Simulation summary

Within bond-order (force field), wurtzite cadmium selenide (P6₃mc) (+1.5% axial strain along [112̄0] at fixed cross-section) is found to have a strain energy of 1.564 meV/atom and a uniaxial stress (+ tensile, − compressive) of 1.171 GPa.

Within GAM, SrRu₂O₆ (P3̄1m) ((101̄0) plane strained biaxially by +0.8%) is found to have a strain energy of 0.468 meV/atom and a mean in-plane stress (negative in compression) of 0.954 GPa.

Within r²SCAN, Cs₃Rb₂CuSb₂ (R3̄m) (applied [0001]–[112̄0] shear of +3%) is found to have a strain energy of 0.533 meV/atom and a τ of 0.130 GPa.

Within r²SCAN, Al₂BP₃ (P3m1) ((0001) plane strained biaxially by -1%) is found to have a strain energy of 2.395 meV/atom and a mean in-plane stress (negative in compression) of -2.164 GPa.

SrMgS2O8 (R-3) (+3% biaxial strain in the (0001) plane, other dimensions held) was studied in r²SCAN, where its strain energy equals 10.32 meV/atom and its mean in-plane stress (negative in compression) equals 4.340 GPa.

MgAs2 (I4122) (+3.6% shear strain between [110] and [001]) was studied in rSCAN, where its strain energy equals 2.614 meV/atom and its τ equals 0.958 GPa.

Within optB88-vdW, InSbSeTe₂ (C2/m) (uniaxially strained by +3% along [010]) is found to have a strain energy of 4.018 meV/atom and a uniaxial stress (+ tensile, − compressive) of 1.362 GPa.

anti-CdI2-type tantalum hemicarbide ((112̄0) plane strained biaxially by +0.8%) was studied in MACE-MPA-0 (machine-learned potential), where its strain energy equals 3.047 meV/atom and its mean in-plane stress (negative in compression) equals 4.345 GPa.

CuNiGe3O8 (Cm) (-2.25% biaxial strain in the (100) plane) was studied in r²SCAN (remark: doubtful: two programs disagree under PBEsol), where its strain energy equals 14.87 meV/atom.

Within PET-OMat-S (machine-learned potential), L12 Ni3Ge (Pm-3m) (+1.6% uniaxial strain along [111]) is found to have a strain energy of 2.430 meV/atom and a uniaxial stress (+ tensile, − compressive) of 4.231 GPa.

chalcopyrite copper aluminum disulfide ((110) plane strained biaxially by -3%) was studied in PBEsol, where its strain energy equals 16.25 meV/atom and its mean in-plane stress (negative in compression) equals -4.839 GPa.

GaAl₂N₃ (P6₃mc) ((0001) plane strained biaxially by +1%) was studied in r²SCAN, where its strain energy equals 2.950 meV/atom and its mean in-plane stress (negative in compression) equals 4.610 GPa.

Within WC, ordered Zn₀.₅Hg₀.₅Te (P3m1) ((112̄0) plane strained biaxially by +3%) is found to have a strain energy of 12.84 meV/atom and a mean in-plane stress (negative in compression) of 2.148 GPa.

Within r²SCAN, TaInS₂ (P6̄m2) (+2.4% axial strain along [0001] at fixed cross-section) (remark: doubtful) is found to have a strain energy of 4.830 meV/atom.

Within rVV10, 1T-germanium diiodide ((0001) plane strained biaxially by +0.75%) is found to have a strain energy of 0.554 meV/atom and a mean in-plane stress (negative in compression) of 0.321 GPa.

YSF (yttrium fluorosulfide) (Pnma) (under biaxial strain of -3% in the (001) plane, other dimensions fixed) was studied in PBEsol, where its strain energy equals 15.60 meV/atom and its mean in-plane stress (negative in compression) equals -4.472 GPa.

Within r²SCAN, ordered Cd₀.₅Zn₀.₅Se₀.₅Te₀.₅ (R3m) ((101̄0) plane strained biaxially by +0.8%) is found to have a strain energy of 0.780 meV/atom and a mean in-plane stress (negative in compression) of 0.659 GPa.

Within rigid-ion Morse (force field), MgAl2SnO6 (R3) (+1.5% biaxial strain in the (0001) plane, other dimensions held) is found to have a strain energy of 6.937 meV/atom and a mean in-plane stress (negative in compression) of 7.319 GPa.

Within PBEsol, ordered SrZr₀.₅Ti₀.₅O₃ (C2/m) (under biaxial strain of +1.6% in the (001) plane, other dimensions fixed) is found to have a strain energy of 7.577 meV/atom and a mean in-plane stress (negative in compression) of 5.771 GPa.

TeS₂ (tellurium disulfide) (R3̄m) (under biaxial strain of -3% in the (0001) plane, other dimensions fixed) was studied in vdW-DF3-opt2, where its strain energy equals 17.75 meV/atom and its mean in-plane stress (negative in compression) equals -4.069 GPa.

Within PBEsol, Ga3B4P7 (I-4m2) (-2% biaxial strain in the (100) plane) is found to have a strain energy of 11.16 meV/atom and a mean in-plane stress (negative in compression) of -5.952 GPa.

ordered RbMg₀.₅Cd₀.₅F₃ (Fm3̄m) ((001) plane strained biaxially by +2.25%) was studied in r²SCAN, where its strain energy equals 6.411 meV/atom and its mean in-plane stress (negative in compression) equals 2.887 GPa.

ordered Mg₀.₅Zn₀.₅O (R3̄m) (applied [0001]–[112̄0] shear of +1.8%) was studied in r²SCAN, where its strain energy equals 0.726 meV/atom and its τ equals 1.371 GPa.

laitakarite (Bi₄Se₃) (R3̄m) (uniaxially strained by -4.5% along [11̄00]) was studied in MACE-MPA-0+D3(BJ) (machine-learned potential), where its strain energy equals 5.777 meV/atom and its uniaxial stress (+ tensile, − compressive) equals -1.227 GPa.

Within r²SCAN, InN (indium nitride) (F4̄3m) (uniaxially strained by -1.2% along [111]) is found to have a strain energy of 1.563 meV/atom and a uniaxial stress (+ tensile, − compressive) of -2.494 GPa.

In3Ga2P2Sb3 (R3m) (+1% uniaxial strain along [0001], other dimensions held) was studied in r²SCAN, where its strain energy equals 1.008 meV/atom and its uniaxial stress (+ tensile, − compressive) equals 1.101 GPa.

rhombohedral germanium telluride (uniaxially strained by +1% along [11̄00]) was studied in LDA, where its strain energy equals 0.633 meV/atom and its uniaxial stress (+ tensile, − compressive) equals 0.765 GPa.

Within HISS+SOC, W₃SiGe₅ (C2) (applied [001]–[010] shear of +5.4%) is found to have a strain energy of 16.39 meV/atom and a τ of 6.835 GPa.

rock-salt BaO (Fm-3m) (+1.6% uniaxial strain along [001]) was studied in PBEsol, where its strain energy equals 1.680 meV/atom and its uniaxial stress (+ tensile, − compressive) equals 1.582 GPa.

Within CHGNet 0.3.0 (machine-learned potential), YNbO₄ (yttrium niobate) (P2/c) (uniaxially strained by -1.2% along [100]) is found to have a strain energy of 1.090 meV/atom and a uniaxial stress (+ tensile, − compressive) of -2.263 GPa.

Within r²SCAN, stannite copper zinc germanium sulfide (under biaxial strain of -1.5% in the (001) plane, other dimensions fixed) is found to have a strain energy of 4.894 meV/atom and a mean in-plane stress (negative in compression) of -2.935 GPa.

HfThCl₈ (I4̄m2) ((110) plane strained biaxially by +1.5%) was studied in r²SCAN, where its strain energy equals 1.887 meV/atom and its mean in-plane stress (negative in compression) equals 0.776 GPa.